Compound	Space group	Case	Method	Result
ZnAl2SnO6	P-3m1	-	MACE-MPA-0+D3(BJ) (machine-learned potential)	C44 51.84 GPa; Poisson's ratio (Hill) 0.292
Hf4AgSnN2 (hafnium silver tin nitride)	P-6m2, no. 187	-	PBEsol	C33 262.0 GPa; C44 79.22 GPa; Poisson's ratio (Hill) 0.293; vL (polycrystal) 4.616 km/s; transverse sound velocity vt of the polycrystalline aggregate 2.499 km/s; Debye temperature derived from elastic moduli 329.6 K
Ni3Sn4 intermetallic	C2/m, no. 12	sheared by +1.2% between the [010] and [100] axes	PBEsol	density of states N(E) averaged over approximately EF ± 0.2 eV 0.414 states/eV per atom; strain energy 0.423 meV atom⁻¹; shearing stress (τ) 0.639 GPa
ScLi2O6Cl	R-3, no. 148	-	GW (G0W0@HSE06)	computed direct gap Eg,dir 5.268 eV